At the binary-encounter-Bethe (BEB) theory on G0W0 levels//ωB97X-D3(BJ) level, gaseous SnCl(NMe2) (name: chloro(dimethylamido)tin) (remark: not checked against measurements) shows a total electron-impact ionization cross section at 70 eV of 16.5 Å², a total electron-impact ionization cross section at 100 eV of 15.6 Å², a total electron-impact ionization cross section at 200 eV of 12.0 Å², a total electron-impact ionization cross section at 500 eV of 6.81 Å² and a total electron-impact ionization cross section at 1000 eV of 4.08 Å². According to binary-encounter-Bethe (BEB) theory on G0W0 levels//ωB97X-D3(BJ), gaseous AuCl(NH3) (name: amminechlorogold) (remark: not checked against measurements) has a total electron-impact ionization cross section at 70 eV of 14.4 Å², a total electron-impact ionization cross section at 100 eV of 14.0 Å², a total electron-impact ionization cross section at 200 eV of 11.1 Å², a total electron-impact ionization cross section at 500 eV of 6.58 Å² and a total electron-impact ionization cross section at 1000 eV of 4.00 Å². According to binary-encounter-Bethe (BEB) theory on G0W0 levels//ωB97X-D3(BJ), gaseous SbH2(NEtMe) (name: (ethylmethylamido)dihydridoantimony) (remark: not checked against measurements) has a total electron-impact ionization cross section at 70 eV of 17.1 Å², a total electron-impact ionization cross section at 100 eV of 16.3 Å², a total electron-impact ionization cross section at 200 eV of 12.5 Å², a total electron-impact ionization cross section at 500 eV of 7.16 Å² and a total electron-impact ionization cross section at 1000 eV of 4.29 Å². At the binary-encounter-Bethe (BEB) theory on G0W0 levels//ωB97X-D3(BJ) level, gaseous IrCl(PF3) (name: chloro(trifluorophosphine)iridium) (remark: not checked against measurements) shows a total electron-impact ionization cross section at 70 eV of 15.4 Å², a total electron-impact ionization cross section at 100 eV of 15.4 Å², a total electron-impact ionization cross section at 200 eV of 12.9 Å², a total electron-impact ionization cross section at 500 eV of 7.93 Å² and a total electron-impact ionization cross section at 1000 eV of 4.90 Å². At the binary-encounter-Bethe (BEB) theory on G0W0 levels//ωB97X-D3(BJ) level, gaseous SnMeCl (name: chloro(methyl)tin) (remark: not checked against measurements) shows a total electron-impact ionization cross section at 70 eV of 11.4 Å², a total electron-impact ionization cross section at 100 eV of 10.6 Å², a total electron-impact ionization cross section at 200 eV of 7.90 Å², a total electron-impact ionization cross section at 500 eV of 4.41 Å² and a total electron-impact ionization cross section at 1000 eV of 2.61 Å². According to binary-encounter-Bethe (BEB) theory on G0W0 levels//ωB97X-D3(BJ), gaseous ScH(NHMe)2 (name: hydridobis(methylamido)scandium) (remark: not checked against measurements) has a total electron-impact ionization cross section at 70 eV of 16.4 Å², a total electron-impact ionization cross section at 100 eV of 15.9 Å², a total electron-impact ionization cross section at 200 eV of 12.5 Å², a total electron-impact ionization cross section at 500 eV of 7.33 Å² and a total electron-impact ionization cross section at 1000 eV of 4.44 Å².